When the Sn vacancy (V_Sn) in rutile tin dioxide [P42/mnm] (charge -2, spin 1, about Ci symmetry, nucleus: O with 3 Sn at 2.07 to 2.08 Å, 2.63 Å from the atom with the most spin, mean of 2 alike) is calculated with HSE (remark: this charge is never the stable one), the principal component of A(¹⁷O) with the smallest absolute value is -0.40 MHz, the intermediate-magnitude principal value of the ¹⁷O hyperfine tensor is -0.70 MHz, the oxygen-17 hyperfine interaction tensor eigenvalue farthest from zero is -17.0 MHz and the A_iso^core(¹⁷O) is 4.42 MHz. When a hafnium–oxygen divacancy (V_Hf–V_O) in m-hafnium oxide (charge -1, spin 1/2, on the O site with 3 Hf at a mean 2.08 Å, about C1 symmetry, nucleus: O with 4 Hf at 2.14 to 2.26 Å, 2.74 Å from the atom with the most spin) is calculated with HSE (remark: this charge is never the stable one), the principal component of A(¹⁷O) with the smallest absolute value is -2.28 MHz, the intermediate-magnitude principal value of the ¹⁷O hyperfine tensor is -2.31 MHz, the oxygen-17 hyperfine interaction tensor eigenvalue farthest from zero is -12.8 MHz and the A_iso^core(¹⁷O) is 2.59 MHz. We ran HSE on an oxygen–titanium divacancy (V_O–V_Ti) in tetragonal strontium titanate (charge -1, spin 1/2, on the O site with 4 Sr and 2 Ti at a mean 2.49 Å, about C1 symmetry, nucleus: O with 2 Ti at 1.89 to 2.05 Å and 2 Sr at 2.73 Å, 5.04 Å from the atom with the most spin) (remark: this charge is never the stable one; some of the distortion may be the host's own) and found that its principal component of A(¹⁷O) with the smallest absolute value is -0.30 MHz, its intermediate-magnitude principal value of the ¹⁷O hyperfine tensor is -0.32 MHz, its oxygen-17 hyperfine interaction tensor eigenvalue farthest from zero is -9.28 MHz and its A_iso^core(¹⁷O) is 2.55 MHz. When Al on Zr's site next to a vacancy of O in HfZrO4 [Pc] (polar orthorhombic phase, Hf and Zr in alternate (001) planes, charge +2, spin 1/2, on the O site with 2 Hf and 2 Zr at a mean 2.19 Å, about C1 symmetry, nucleus: O with 2 Zr at 2.04 to 2.29 Å and 1 Hf at 2.07 Å, 2.61 Å from the atom with the most spin) is calculated with HSE, the principal component of A(¹⁷O) with the smallest absolute value is -4.44 MHz, the intermediate-magnitude principal value of the ¹⁷O hyperfine tensor is -4.77 MHz, the oxygen-17 hyperfine interaction tensor eigenvalue farthest from zero is -39.1 MHz and the A_iso^core(¹⁷O) is 9.64 MHz. When a C-for-Al substitution (C_Al) in sapphire (alumina) (charge +3, spin 1, about C1 symmetry, nucleus: O with 3 Al at 1.79 to 1.86 Å, 2.67 Å from the atom with the most spin) is calculated with HSE, the principal component of A(¹⁷O) with the smallest absolute value is -0.57 MHz, the intermediate-magnitude principal value of the ¹⁷O hyperfine tensor is -2.33 MHz, the oxygen-17 hyperfine interaction tensor eigenvalue farthest from zero is -11.0 MHz and the A_iso^core(¹⁷O) is 3.11 MHz. When the complex formed by a N-for-O substitution and the Cu interstitial (N_O–Cu_i) in α-quartz silica (charge +2, spin 1, about C1 symmetry, nucleus: O with 2 Si at 1.63 to 1.67 Å, 3.46 Å from the atom with the most spin) is calculated with HSE, the principal component of A(¹⁷O) with the smallest absolute value is -6.98 MHz, the intermediate-magnitude principal value of the ¹⁷O hyperfine tensor is -7.08 MHz, the oxygen-17 hyperfine interaction tensor eigenvalue farthest from zero is -13.8 MHz and the A_iso^core(¹⁷O) is 1.48 MHz. We ran HSE on an oxygen–zinc divacancy (V_O–V_Zn) in zinc oxide (charge +1, spin 1/2, about C1 symmetry, nucleus: O with 3 Zn at 1.99 to 2.00 Å, with the most spin) and found that its principal component of A(¹⁷O) with the smallest absolute value is 69.5 MHz, its intermediate-magnitude principal value of the ¹⁷O hyperfine tensor is 69.7 MHz, its oxygen-17 hyperfine interaction tensor eigenvalue farthest from zero is -303 MHz and its A_iso^core(¹⁷O) is 107 MHz. When the complex formed by a Li-for-Zn substitution and a N-for-O substitution (Li_Zn–N_O) in IGZO [P2/m] (Ga and Zn ordered in rows, charge +1, spin 1/2, on the O site with 2 Ga and 2 Zn at a mean 2.03 Å, about C1 symmetry, nucleus: O with 1 N at 1.35 Å and 1 In at 2.16 Å, 1.35 Å from the atom with the most spin) is calculated with HSE (remark: this charge is never the stable one), the principal component of A(¹⁷O) with the smallest absolute value is 26.1 MHz, the intermediate-magnitude principal value of the ¹⁷O hyperfine tensor is 28.9 MHz, the oxygen-17 hyperfine interaction tensor eigenvalue farthest from zero is -162 MHz and the A_iso^core(¹⁷O) is 52.5 MHz. When Al on Ti's site next to a vacancy of O in rutile TiO2 [P42/mnm] (charge 0, spin 1/2, about C1 symmetry, nucleus: O with 3 Ti at 1.86 to 2.00 Å, 2.0 Å from the atom with the most spin) is calculated with HSE, the principal component of A(¹⁷O) with the smallest absolute value is -0.14 MHz, the intermediate-magnitude principal value of the ¹⁷O hyperfine tensor is 10.3 MHz, the oxygen-17 hyperfine interaction tensor eigenvalue farthest from zero is 14.6 MHz and the A_iso^core(¹⁷O) is -1.97 MHz. When a La-for-Zr substitution (La_Zr) in monoclinic zirconia (charge +1, spin 1, about C1 symmetry, nucleus: O with 1 O at 2.11 Å and 4 Zr at 2.22 to 2.45 Å, 2.11 Å from the atom with the most spin) is calculated with HSE (remark: a lower, rearranged state exists), the principal component of A(¹⁷O) with the smallest absolute value is -0.12 MHz, the intermediate-magnitude principal value of the ¹⁷O hyperfine tensor is 0.29 MHz, the oxygen-17 hyperfine interaction tensor eigenvalue farthest from zero is -109 MHz and the A_iso^core(¹⁷O) is 31.3 MHz. When the complex formed by the F interstitial and the H interstitial (F_i–H_i) in bixbyite indium oxide [Ia-3] (charge +1, spin 1/2, about C1 symmetry, nucleus: O with 4 In at 2.09 to 2.40 Å, 2.45 Å from the atom with the most spin) is calculated with HSE (remark: the defect's images may have set the spin's place), the principal component of A(¹⁷O) with the smallest absolute value is 38.3 MHz, the intermediate-magnitude principal value of the ¹⁷O hyperfine tensor is 38.5 MHz, the oxygen-17 hyperfine interaction tensor eigenvalue farthest from zero is -164 MHz and the A_iso^core(¹⁷O) is 59.1 MHz. When the complex formed by a C-for-O substitution and a F-for-O substitution (C_O–F_O) in monoclinic gallium oxide (charge 0, spin 1/2, on the O site with 3 Ga at a mean 1.91 Å and the O site with 3 Ga at a mean 1.87 Å, about C1 symmetry, nucleus: O with 3 Ga at 1.84 to 1.95 Å, 2.81 Å from the atom with the most spin) is calculated with HSE (remark: this charge is never the stable one), the principal component of A(¹⁷O) with the smallest absolute value is -20.5 MHz, the intermediate-magnitude principal value of the ¹⁷O hyperfine tensor is -20.6 MHz, the oxygen-17 hyperfine interaction tensor eigenvalue farthest from zero is -39.5 MHz and the A_iso^core(¹⁷O) is 4.82 MHz. When the complex formed by the H interstitial and the H interstitial (H_i–H_i) in hafnon (hafnium silicate) (charge -1, spin 1/2, about C2 symmetry, nucleus: O with 1 Si at 1.64 Å and 2 Hf at 2.12 to 2.31 Å, 1.98 Å from the atom with the most spin, mean of 2 alike) is calculated with HSE (remark: this charge is never the stable one), the principal component of A(¹⁷O) with the smallest absolute value is -15.9 MHz, the intermediate-magnitude principal value of the ¹⁷O hyperfine tensor is -16.1 MHz, the oxygen-17 hyperfine interaction tensor eigenvalue farthest from zero is -42.0 MHz and the A_iso^core(¹⁷O) is 6.79 MHz.